perovskite iron titanium trioxide; r2SCANh; ΔHf -2.6 eV per atom [experiment: FeTiO3 (ilmenite, R-3): formation enthalpy -1231.3 kJ/mol (298 K)]
fluorite-type ytterbium difluoride; r2SCAN meta-GGA; ΔHf -4.0 eV per atom [experiment: formation enthalpy -1184 kJ/mol (298 K)]
Zr5Ta3N4 (zirconium tantalum nitride) (P4mm, no. 99); r2SCAN meta-GGA; ΔHf -1.3 eV per atom
BaCuGe2O6 (P-4); r2SCAN meta-GGA; ΔHf -1.9 eV per atom
CsAuClF2 (I4/mmm, no. 139); r2SCAN+rVV10; ΔHf -1.7 eV per atom
Sr2ScReO6 (strontium scandium rhenium oxide) (P2_1/c, no. 14); r2SCAN meta-GGA; ΔHf -2.9 eV per atom
BiSbTe3 (R3m); r2SCAN+D4; ΔHf -0.2 eV per atom
spinel diiron nickel tetraoxide; r2SCAN meta-GGA; ΔHf -1.4 eV per atom [experiment: formation enthalpy -1.6057 eV/atom (298 K)]
Li7SbS2 (P3m1, no. 156); r2SCAN meta-GGA; ΔHf -1.1 eV per atom
VOF (Pmn21); r2SCANh; ΔHf -3.1 eV per atom
Li6Mg4O7 (R-3m); r2SCAN meta-GGA; ΔHf -2.4 eV per atom
FeSb2O6 (P4_2/mnm, no. 136); r2SCAN+U; ΔHf -1.7 eV per atom
CsBi (P21/c); DFT (PBE); ΔHf -0.4 eV per atom
Rb-Sn compound RbSn (C2/c, no. 15); DFT (PBE); ΔHf -0.3 eV per atom
Pt-Cd-Zn compound PtCd3Zn (Cmcm, no. 63); r2SCAN meta-GGA; ΔHf -0.3 eV per atom
La-Au compound LaAu3 (P6_3/mmc, no. 194); DFT (PBE); ΔHf -0.7 eV per atom
Fe2F5 (iron fluoride) (P2/m, no. 10); r2SCAN meta-GGA; ΔHf -2.4 eV per atom
SFWO (C2/m, no. 12); r2SCAN+U; ΔHf -2.7 eV per atom
Cs2Ta3I6Cl3 (C2/m, no. 12); rev-vdW-DF2; ΔHf -1.0 eV per atom
Cs2V2HF5 (Amm2, no. 38); r2SCAN+U; ΔHf -2.6 eV per atom
LiLaP2Se6 (R3, no. 146); r2SCAN+D4; ΔHf -0.9 eV per atom
Zr-Ta-Ir compound Zr3Ta2Ir3 (P6_3/mcm, no. 193); DFT (PBE); ΔHf -0.7 eV per atom
Fe3Sb2 (iron antimonide) (P-6m2, no. 187); r2SCAN meta-GGA; ΔHf 0.2 eV per atom
La3FeSb5 (lanthanum iron antimonide) (P6_3/mcm, no. 193); r2SCAN meta-GGA; ΔHf -0.9 eV per atom